Within PET-MAD-S 1.6 (machine-learned potential), potassium on the strontium site (K<sub>Sr</sub>) in AuCa<sub>2</sub>Sr<sub>2</sub> in C2/m (1 out of 12) (remark: doubtful: the cells may differ in a second way, such as a distortion that only some of them made, so their differences needn't come from the stated change) is found to have a substitution energy of 0.52 eV.
a (100)-oriented Zn<sub>2</sub>Au<sub>2</sub>Mg<sub>3</sub> surface in Cmmm (slab thickness = 10.1 Å) was studied in HSE, where its theoretical band gap equals 0.00 eV.
Within SevenNet-l3i5 (machine-learned potential), neutral oxygen in an interstitial position (O<sub>i</sub>) in Al<sub>4</sub>Cu in I4/mmm (25-atom simulation cell, Al-rich chemical potentials) is found to have a defect formation energy of -3.23 eV.
NbAlCN in P3m1 was studied in r²SCAN, where its density of states within about 0.4 eV of the Fermi level equals 0.156 states/eV per atom.
a (100)-oriented AlPdRhZr surface in I-4m2 (slab thickness = 8.3 Å) was studied in SCAN+rVV10 (remark: doubtful: it includes the strain energy of another functional's geometry), where its surface energy equals 2.09 J/m².
Zinc on the gallium site (Zn<sub>Ga</sub>) in GaCuSiSe<sub>4</sub> in I-4 (1 out of 5) was studied in PET-MAD-S 1.6 (machine-learned potential), where its substitution energy equals 0.18 eV.
SnAgCl<sub>3</sub> in R-3 was studied in DFT-LDA, where its theoretical smallest direct gap equals 2.673 eV.
Within TASK, Sr<sub>2</sub>TeBr<sub>2</sub> in R-3m is found to have a hole mass (harmonic mean over directions) of 0.885 m_e.
Chromium on the cobalt site (Cr<sub>Co</sub>) in CoTa<sub>2</sub> in I4/mcm (1 out of 8) was studied in GGA-PBEsol, where its density of states within about 0.4 eV of the Fermi level equals 1.018 states/eV per atom.
Neutral germanium on the tellurium site (Ge<sub>Te</sub>) (site 8 of 8) in Ge<sub>2</sub>Bi<sub>3</sub>SbTe<sub>8</sub> in P1 (relative to the pure elements, supercell of 28 atoms) was studied in vdW-DF-cx (remark: doubtful: it includes the strain energy of another functional's geometry), where its defect formation energy equals 1.88 eV.
Within PET-OMat-S+D3(BJ) (machine-learned potential), Ca<sub>6</sub>Sr<sub>2</sub>Si<sub>3</sub>Ge in Pm is found to have a volume of 27.9 Å³ per atom.
a (10-10)-oriented ZnTi<sub>2</sub>N MAX phase surface (slab thickness = 12.9 Å) was studied in HSE, where its density of states within about 0.2 eV of the Fermi level equals 0.414 states/eV per atom.
a (110)-oriented AuSrAs surface in I4<sub>1</sub>md (slab thickness = 6.2 Å) was studied in HLE17, where its ionization potential equals 4.38 eV.
A 2D sheet of 4H-silver monoiodide (2-layer) was studied in HSE06+D3, where its theoretical smallest direct gap equals 2.896 eV and its hole mass (harmonic mean over directions) equals 0.526 m_e. In the lab, bulk AgI (wurtzite, P63mc) shows a band gap of 2.8 eV (300 K).
Within GGA-PBEsol, Ca3Cu7Zn2 in C2/m is found to have a density of states within about 0.4 eV of the Fermi level of 0.468 states/eV per atom.
Aluminum on the tin site (Al<sub>Sn</sub>) in Bi<sub>2</sub>SnY<sub>4</sub> in I-42d (1 out of 4) was studied in r²SCAN, where its substitution energy equals 1.14 eV.